formula; space group; case; functional; result; experiment
Rb₂BaC₄; P3̄m1; -; r2SCAN meta-GGA; magnetic moment 0.00 μB/atom; -
LiAlS₂; I4̄2d; start: HSE06; G₀W₀@HSE06; "least direct gap by G0W0 from HSE06 5.73 eV; excess of the least direct gap over the band gap by G0W0 from HSE06 0.00 eV"; -
Co₂GeO₄; Imma; -; r2SCAN+U; "density 6.00 g/cm³; energy above competing phases 274 meV/atom"; -
LiCdI₃; P3m1; -; r2SCAN+rVV10; calculated band gap 2.07 eV; -
ZnAl2S4; I-4; -; r2SCAN meta-GGA; "density 2.82 g/cm³; energy above competing phases -23 meV/atom; cohesive energy 4.12 eV/atom"; ZnAl2S4 (wurtzite, P63mc): density = 2.65 g/cm³ (direct experimental density, not x-ray)
Ca₃Co₅O₁₀; Cm; -; r2SCAN+U; formation energy -1.84 eV/atom; -
Sc₂OsPb; P4/mmm; -; r2SCAN meta-GGA; magnetic moment 0.00 μB/atom; -
Pt₄ZnGa₂Ge; P1; -; r2SCAN meta-GGA; magnetic moment 0.00 μB/atom; -
ordered CoI₀.₅Br₁.₅; P222₁; -; r2SCAN meta-GGA; calculated least direct gap 1.81 eV; -
α-SnO; -; -; optB86b-vdW; formation energy -1.41 eV/atom; formation enthalpy = -285.8 kJ/mol (298 K)
Ba₂EuBiO₆; R3̄; -; r2SCAN meta-GGA; volume 16.3 Å³/atom; -
Mo₅P₃S₂; P6̄m2; -; DFT (PBE); formation energy -0.53 eV/atom; -
Cu₂PtCl₆; C2/m; -; r2SCAN+rVV10; formation energy -0.71 eV/atom; -
Ru2GeSi; P21; -; r2SCAN meta-GGA; volume 13.7 Å³/atom; -
La₂NCl₃; Ibam; -; r2SCAN meta-GGA; volume 24.7 Å³/atom; -
SrFe2OS2; Pmmn; -; r2SCAN+rVV10; volume 18.4 Å³/atom; -